DFT results

formula & space group & experiment & method & result \\
\hline
orthorhombic SrBeC$_{2}$N$_{4}$ & Pnma, #62 & - & r²SCAN+rVV10 & ρ 2.90 g/cm^3; energy relative to competing phases 39 meV/atom; cohesive energy per atom 5.85 eV atom⁻¹ \\
tetragonal gallium nitride & P4/nmm, #129 & GaN (P63mc): density = 6.15 g/cm³ (298 K), cohesive energy = 4.56 eV per atom & r²SCAN+rVV10 & ρ 5.77 g/cm^3; energy relative to competing phases 792 meV/atom; cohesive energy per atom 3.83 eV atom⁻¹ \\
monoclinic TlNbS$_{3}$ (thallium niobium sulfide) & P2$_{1}$/c, #14 & - & r²SCAN+rVV10 & ρ 5.70 g/cm^3; energy relative to competing phases 1 meV/atom; cohesive energy per atom 4.59 eV atom⁻¹ \\
rhombohedral Lu$_{2}$PtC (lutetium platinum carbide) & R$\bar{3}$m, #166 & - & r²SCAN+rVV10 & ρ 13.00 g/cm^3; energy relative to competing phases 151 meV/atom; cohesive energy per atom 6.55 eV atom⁻¹; DOS at E$_{F}$ 0.02 per eV per atom \\
orthorhombic Ta-W compound Ta$_{9}$W & Cmmm, #65 & - & r2SCAN & ρ 16.90 g/cm^3; energy relative to competing phases 22 meV/atom; cohesive energy per atom 7.97 eV atom⁻¹; DOS at E$_{F}$ 1.12 per eV per atom \\
trigonal Al$_{3}$ZnON$_{3}$ & P3m1, #156 & - & r2SCAN & ρ 3.97 g/cm^3; energy relative to competing phases 4 meV/atom; cohesive energy per atom 5.34 eV atom⁻¹ \\
monoclinic lithium tungstate & P2/c, #13 & - & r2SCAN & ρ 5.90 g/cm^3; energy relative to competing phases 78 meV/atom; cohesive energy per atom 5.56 eV atom⁻¹ \\
tetragonal BeGa$_{2}$S$_{4}$ (beryllium gallium sulfide) & I$\bar{4}$, #82 & - & r²SCAN+rVV10 & ρ 3.47 g/cm^3; energy relative to competing phases 5 meV/atom; cohesive energy per atom 4.13 eV atom⁻¹ \\
Ti$_{2}$GdNaO$_{6}$ & Cmc2$_{1}$, #36 & - & r2SCAN & ρ 5.39 g/cm^3; energy relative to competing phases 39 meV/atom; cohesive energy per atom 6.43 eV atom⁻¹ \\
LiAgSb & F-43m & - & r2SCAN & ρ 6.06 g/cm^3; energy relative to competing phases 41 meV/atom; cohesive energy per atom 2.63 eV atom⁻¹; DOS at E$_{F}$ 0.41 per eV per atom \\
tetragonal Sc$_{2}$NbN$_{3}$ (scandium niobium nitride) & I4/mmm, #139 & - & r2SCAN & ρ 5.65 g/cm^3; energy relative to competing phases 102 meV/atom; cohesive energy per atom 6.68 eV atom⁻¹; DOS at E$_{F}$ 0.27 per eV per atom \\
monoclinic La$_{2}$Nb$_{12}$W$_{3}$O$_{37}$ (lanthanum niobium tungsten oxide) & C2/m, #12 & - & r2SCAN & ρ 5.71 g/cm^3; energy relative to competing phases 70 meV/atom; cohesive energy per atom 6.77 eV atom⁻¹; DOS at E$_{F}$ 0.25 per eV per atom \\
pyrochlore gadolinium stannate & - & - & r2SCAN & ρ 7.67 g/cm^3; energy relative to competing phases -91 meV/atom; cohesive energy per atom 5.93 eV atom⁻¹ \\
triclinic Al$_{2}$BiSbP$_{2}$TeS$_{8}$ & P1, #1 & - & r²SCAN+rVV10 & ρ 3.21 g/cm^3; energy relative to competing phases 165 meV/atom; cohesive energy per atom 3.59 eV atom⁻¹ \\
Ni5SbTe2 & I4/mmm & - & r²SCAN+rVV10 & ρ 8.24 g/cm^3; energy relative to competing phases -14 meV/atom; cohesive energy per atom 4.24 eV atom⁻¹; DOS at E$_{F}$ 0.63 per eV per atom \\
Al3BS6 & P21 & - & r2SCAN & ρ 2.51 g/cm^3; cohesive energy per atom 4.50 eV atom⁻¹ \\